ScAl (Pm-3m), vacancy-assisted palladium migration, substitutional on the Al site, paired with an Al vacancy, chemical potentials limited by the elemental phases or spontaneous vacancy formation, competing compounds neglected; RPBE on r2SCAN geometries (remark: the same calculation in r2SCAN missed its lab check; the whole cell distorts, so it may depend on the cell's size; an upper bound; diffusion in real samples may be far faster); activation energy of diffusion with equilibrium vacancies, Sc-rich 2.66 eV; activation energy of diffusion with equilibrium vacancies, Al-rich 3.52 eV
amorphous In-Zn oxide (In:Zn = 1:5), Zn atom (with a share of the trapped electrons; neighbours O at 1.96, 1.98 and 1.99 Å; nearest metal Zn at 2.34 Å; 4.86 Å from the defect) at interstitial H (charge -1; as a hydroxyl; nearest metals Zn at 2.3 Å, Zn at 2.3 Å, Zn at 2.6 Å, In at 2.6 Å and In at 2.6 Å); LAK ΔSCF on r2SCAN geometries (remark: not checked against measurements; a learned potential made the glass; metals trap two of the electrons, and in HSE06 such forms are almost never as stable as charge +1; without the cell's charged background, about 0.2 eV higher per unit of positive charge); ΔEB(Zn 2p) with respect to the pristine-film Zn average -0.13 eV
beta-Ga2O3, Cl_O–Li_Ga complex, charge 0, spin 1/2, on the Ga site with 4 O at a mean 1.84 Å and the O site with 3 Ga at a mean 1.91 Å, about C1 symmetry, nucleus: Ga with 4 O at 1.82 to 1.89 Å, 1.89 Å from the atom with the most spin; r2SCAN on HSE06 geometries; CQ(⁶⁹Ga) -22.6 MHz; N↑ − N↓ in the atom's Voronoi cell -0.006 electrons
inward diffusion of C at the W(100) surface, 1.2 C atoms/nm², from its most stable site on the surface to that up to 2.15 Å deep; r2SCAN+rVV10 + harmonic transition-state theory on rescaled rev-vdW-DF2 geometries and vibrations (remark: the same calculation in rev-vdW-DF2 missed its lab check); log₁₀ rate constant (s⁻¹) at 200 °C -16.2; log₁₀ rate constant (s⁻¹) at 300 °C -11.1; log₁₀ rate constant (s⁻¹) at 400 °C -7.4
amorphous indium-gallium oxide (2:1 In:Ga), O atom (bonded to 2 In and 2 Ga; 3.95 Å from the defect) at an O vacancy (charge 0; the missing O was bonded to 1 In and 2 Ga; nearest metals Ga at 1.5 Å, In at 2.1 Å, Ga at 2.1 Å, In at 3.0 Å and In at 3.5 Å); HSE06 on r2SCAN geometries (remark: such values missed their lab check; a learned potential made the glass); nuclear quadrupole coupling constant C_Q of ¹⁷O -2.44 MHz
α-quartz SiO2(10-10) with 7.6 vicinal silanols per nm², etch step (*O)3SiF + HF(g) → (*O)2SiF2 + *OH (HF breaking the Si-O back bond, with a neighbouring group of the surface as the proton's relay), cell area 1.31 nm²; HSE06-D3(BJ)//r2SCAN+rVV10 with a CCSD(T) cluster correction (remark: r2SCAN+rVV10 missed its lab check on barriers); energy barrier from the adsorbed reactants to the transition state 1.97 eV; transition state energy ETS referenced to the free reactants 1.34 eV; reverse activation barrier 1.65 eV
C (Fd-3m), Au_C, charge -1, spin 1, about C3v symmetry, nucleus: Au with 6 C at 1.89 to 2.54 Å, part of the defect and with the most spin; HSE06 (remark: transition-metal guests' couplings missed their lab check; the orbital term is left out, and may be large); A_iso(¹⁹⁷Au) -64.8 MHz; ¹⁹⁷Au hyperfine anisotropy parameter (A∥ − a_iso)/2 -18.8 MHz
amorphous In-Ga-Zn oxide (In:Ga:Zn = 1:3:6), O atom (bonded to 2 Ga and 1 Zn; 2.42 Å from the defect) at interstitial H (charge -1; as H on metal; nearest metals Zn at 1.7 Å, Ga at 1.9 Å, Ga at 2.8 Å, In at 2.8 Å and Zn at 2.9 Å); HSE06 on r2SCAN geometries (remark: such values missed their lab check; a learned potential made the glass; usually not the lowest form at this charge); nuclear quadrupole coupling constant C_Q of ¹⁷O 3.85 MHz
amorphous indium-zinc oxide (2:1 In:Zn), O atom (of a hydroxyl; neighbours Zn at 2.10 Å (which has 4 O), In at 2.15 Å (5 O), In at 2.23 Å (5 O); H at 1.016 and 2.27 Å; 1.02 Å from the defect) at two interstitial H from a split H2 (charge 0; as one H on metal and a hydroxyl; the metals nearest to either H are Zn at 1.8 Å, In at 2.0 Å, Zn at 2.5 Å, In at 2.6 Å and In at 2.6 Å); r2SCAN ΔSCF (remark: a learned potential made the glass); ΔEB(O 1s) with respect to the pristine-film O average 1.99 eV
monoclinic ZrO2 (P2_1/c), Rh_Zr, charge 0, spin 1/2, about C1 symmetry, nucleus: Zr with 7 O at 2.07 to 2.27 Å, 3.61 Å from the atom with the most spin; DD-PBE0 on HSE06 geometries (remark: not checked against measurements); ⁹¹Zr quadrupole coupling constant CQ -20.5 MHz
TaSi2 (P6222), B migration by the interstitial mechanism, in the slowest direction, along [001]; PBEsol + harmonic transition-state theory on rescaled r2SCAN geometries and vibrations (remark: not checked against measurements; most of the impurity would be trapped at vacancies, so a measured diffusivity would be lower); log10 of the diffusion coefficient in m²/s at 100 °C -34.6; log10 of the diffusion coefficient in m²/s at 400 °C -21.8; log10 of the diffusion coefficient in m²/s at 800 °C -15.9; diffusion activation energy Q (from the slope of the Arrhenius plot at 400 °C) 2.13 eV; base-10 logarithm of the Arrhenius prefactor for diffusion in m²/s at 400 °C -5.8
gaseous Et2S, name: diethyl sulfide; binary-encounter-Bethe (BEB) theory on G0W0 levels//ωB97X-D3(BJ) (remark: not checked against measurements); electron-impact TICS at 70 eV 16.2 Å²; electron-impact TICS at 100 eV 15.5 Å²; electron-impact TICS at 200 eV 12.0 Å²; electron-impact TICS at 500 eV 6.87 Å²; electron-impact TICS at 1000 eV 4.13 Å²
gas-phase TiHI3···BH3 adduct formed prior to ligand exchange to TiH2I2 and BH2I, total electron spin 0; ωB97X-D3(BJ); B–I distance (bond formed in the reaction) 3.78 Å; bond order (Mayer) of the B–I bond formed on going from reactants to products 0.00
O interstitial near where Al2O3 meets the (0001) face of GaN, 2.2 Å into the GaN from interface 1, the Ga face, (0001), of GaN against Al2O3, bonded to 4 Ga at charge +2, bonded to 3 Ga at charge -2, Fermi level at the VBM of GaN, against O2 molecules; r2SCAN (remark: one site in one model; includes a wider rearrangement of the stack; the defect moves or rebonds away from this site; its depth differs with its charge; not checked against measurements); formation energy of the defect with charge q = +1 -0.16 eV
H3O⁺-mediated Si–N hydrolysis in the SiN_x cluster model Si(OH)3-NHSiH3 in aqueous acid, 4 extra explicit H2O, [etchant] = 1 M, associative pathway; PBE0-D3(BJ)/SMD//B3LYP-D4 (remark: this method missed its lab check); ΔG of the reactant complex vs. separated reactants (25 °C) 13.5 kJ mol⁻¹; first transition-state free energy referenced to the reactants at infinite separation (silicon–oxygen bond formation, 25 °C) 35.5 kJ mol⁻¹; free energy of intermediate 1 (adduct) at 25 °C with respect to the separated reactants 12.7 kJ mol⁻¹; G(INT2, adduct) − G(separated reactants) at 25 °C 26.4 kJ mol⁻¹; free energy at 25 °C of the third activated complex (cleavage of the Si-N bond) with the separated reactants taken as zero 31.5 kJ mol⁻¹; ΔG of the product complex vs. separated reactants (25 °C) -36.4 kJ mol⁻¹
chlorinated α-Al2O3 (0001) surface with 5.1 terminal Cl and 5.1 bridging OH per nm², reaction O-H* + AlMe3 → O-AlMe2* + CH4 (first ligand exchange), cell area 1.37 nm²; r2SCAN+rVV10; vacuum-aligned highest occupied eigenvalue of the initial slab -8.76 eV; position of the initial slab's lowest empty electronic state relative to E_vac -2.81 eV; E_HOMO (slab, vs. vacuum, after reaction, any gas product removed) -8.05 eV; lowest unoccupied orbital energy of the slab on the vacuum scale after the step, once any gaseous product has left -2.45 eV
amorphous In2O3, In atom (with a share of the trapped electrons; neighbours O at 2.06, 2.13, 2.19 and 2.29 Å; nearest metal In at 2.93 Å; 2.93 Å from the defect) at interstitial H (charge -1; as a hydroxyl; nearest metals In at 2.4 Å, In at 2.6 Å, In at 2.6 Å, In at 2.9 Å and In at 2.9 Å); HSE06 on r2SCAN geometries (remark: such values missed their lab check, which had only other elements; a learned potential made the glass; it may ionize in a larger cell; metals trap two of the electrons, and in HSE06 such forms are almost never as stable as charge +1; includes a lasting rearrangement of the glass); ¹¹⁵In quadrupole coupling C_Q (eQV_zz/h) 380 MHz; ηQ 0.65
(110) NiF2 surface, top Ni atom (originally bonded to 5 F) carrying 2 py (py = pyridine), 1.20 nm² supercell; r2SCAN+rVV10 (remark: a state may be metastable); Bader charge on Ni 1.38 e; total Bader charge of the ligands 0.29 e; Δz(Ni), outward positive 1.26 Å; d_min(Ni–surface) 2.04 Å; number of surface atoms still bonded to the Ni atom 3
4H-SiC, O_C–Sc_Si complex, most stable geometry for each charge state; HSE06 (remark: a charge isn't stable at this strain; not checked against measurements); thermodynamic transition level ε(0/-1) relative to the valence band maximum under -2% biaxial strain in the (001) plane 2.355 eV
the reactant complex of the gas-phase protolysis RhCl3 + CH3CH(CH3)OH → Rh(CH3CH(CH3)O)Cl2 + HCl, singlet; PW6B95-D3(BJ)//ωB97X-D3(BJ) (remark: not checked against measurements; a ground state's spin is unsure); ΔH(298 K) relative to separated reactants -108.2 kJ mol⁻¹
the aqueous cleavage of the Ge-Si bond of Ge(SiH3)(OH)2-SiH3 (a cluster model of SiGe) by HF, 1 further explicit water, etchant at 1 mol/L, direct path with no adduct; DLPNO-CCSD(T)/CBS//B3LYP-D4 plus ωB97M-V/SMD solvation (remark: this method missed its lab check; the change with temperature is unreliable; ωB97M-V's barriers for Ge and SiGe are far above those from measured etch rates); log10 k (Eyring, per bond, k in s⁻¹, 80 °C, 1 M etchant) -18.4
bare Rh(111) surface, ordered monolayer of the carboxylic acid C7HF5O2 (R-COOH → RCOO* + ½ H2, R = pentafluorophenyl), molecules packed at 2.68 per nm², 1 to a cell; rev-vdW-DF2 (remark: this kind of calculation missed its lab check); molecular layer thickness, taken as the vertical distance from the uncoated surface's top atom to the layer's top atom, H not counted 8.4 Å
bare Si(100), with buckled dimers (p(2×2)), reaction H2O → OH* + H* (dissociative adsorption), 1.18 nm² cell; rev-vdW-DF2//r2SCAN+rVV10 (remark: not checked against measurements); adsorption energy E_ads of the reactant (negative = exothermic) -0.81 eV; ΔE from the isolated reactants to the product at the lowest-energy site found -2.42 eV
reaction W(CH3)6* → W(CH3)5* + CH3* on Si-terminated tetragonal WSi2(112) precovered with 6.4 Cl per nm², supercell area of 1.24 nm²; optB88-vdW//rev-vdW-DF2 (remark: the same calculation in rev-vdW-DF2 missed its lab check on clean surfaces' barriers; the layer has a lower arrangement that the search missed; the surface itself rearranges; the layer rearranges into a higher form than its reference, and a lower one may exist; may include a further rebuilding of the surface; any barrier to entering the layer is left out; no saddle, as the path falls straight to the products; further bonds break past the saddle); apparent activation energy along the proposed path, relative to the reactant in the gas phase -0.60 eV
first transition state for hydrolysis of the In-As bond of the InAs cluster model In(OH)2(H2O)-AsH2 in aqueous solution, 2 further explicit waters, in pure water, hydrolysis; at this point: 3 H transfers; B3LYP-D4/C-PCM; internuclear distance of the scissile In–As bond to the leaving group 2.600 Å; magnitude of the unstable-mode frequency 1074 cm^-1
surface reaction Mo(PF3)6_ads → Mo(PF3)5_ads + PF3_ads on Mo(110) with an O precoverage of 6.8 × 10¹⁴ atoms/cm², supercell area of 1.75 nm²; r2SCAN+rVV10//rev-vdW-DF2 (remark: this method puts whole depositions too far uphill; a bond is so stretched that an adsorbate may be little more than its pieces); ΔE_rxn (species adsorbed separately) -1.38 eV
monoclinic HfO2 (P2_1/c), Ba_Hf–C_O complex, charge +1, spin 1/2, on the O site with 3 Hf at a mean 2.08 Å, about C1 symmetry, nucleus: Ba with 8 O at 2.37 to 3.33 Å, part of the defect, 3.08 Å from the atom with the most spin; PBEsol on HSE06 geometries (remark: this charge is never the stable one); quadrupole coupling constant eQV_zz/h of ¹³⁷Ba 172 MHz; N↑ − N↓ in the atom's Voronoi cell 0.011 electrons
reaction Al(Me-amd)I2* → Al(Me-amd)I* + I* on Al-terminated NiAl(100), Me-amd: N,N'-dimethylacetamidinate; optB88-vdW//rev-vdW-DF2 (remark: this method puts whole depositions too far uphill; a bond is so stretched that an adsorbate may be little more than its pieces); ΔE_rxn (species adsorbed separately) -0.29 eV
polar-oriented GaN with SiO2 overlayers, Si atom (bonded to 3 O at 1.62 to 1.65 Å and 1 Ga at 2.49 Å; 2.9 Å from the defect's centre; 1.7 Å into the amorphous SiO2 from the interface at the Ga face (0001) of GaN) at an O vacancy with added H (charge -1; 0.9 Å into the amorphous SiO2 from the interface at the Ga face (0001) of GaN) in a stack; HSE06 (remark: one small model of the interface; atoms move off their sites); Si IAO charge (ground state) 1.44 e
reaction AlH2(iPr-amd)* → AlH2* + iPr-amd* on Al/Cu-terminated η2-CuAl(001) (axes b < c < a), iPr-amd: N,N'-diisopropylacetamidinate; harmonic transition-state theory on rev-vdW-DF2 (remark: this method missed its lab check on barriers; the barrier may be too low, as DFT didn't follow the whole path); log10 of the rate constant of the forward reaction in s⁻¹ at 200 °C 4.3; log10 of the rate constant of the forward reaction in s⁻¹ at 300 °C 5.8; log10 of the rate constant of the forward reaction in s⁻¹ at 400 °C 6.8; log₁₀(k_−1/s⁻¹), reverse step, per site with θ = 1 for each reacting adsorbate, T = 300 °C 5.1; log₁₀ of the surface reaction probability per collision from the gas phase at 300 °C 0.0
clean (100) surface of TiN, surface Ti atom (bonded to 5 N, and to F of the adsorbate; 0.2 Å above the adsorbate-free surface's top heavy atom) beside the adsorbed product of the step WF6 → WF5* + F*, at a coverage of 0.86/nm²; PBEsol ΔSCF on r2SCAN+rVV10 geometries (remark: its lab check passed, but had no case like this; the program warned about the relaxation's electronic state; its calibration, in a metal, may not carry over; the product may have lower forms); Ti 2p3/2 core-level binding energy relative to EF (calibrated against one experimental peak) 455.47 eV
amorphous In-Ga-Zn oxide (In:Ga:Zn = 2:1:3), O atom (bonded to 2 Ga and 1 Zn; 3.23 Å from the defect) at interstitial H (charge +1; as a hydroxyl; nearest metals Ga at 2.4 Å, Zn at 2.6 Å, Zn at 2.7 Å, In at 2.7 Å and Ga at 3.0 Å); LAK on r2SCAN geometries (remark: such values missed their lab check; a learned potential made the glass); nuclear quadrupole coupling constant C_Q of ¹⁷O 3.43 MHz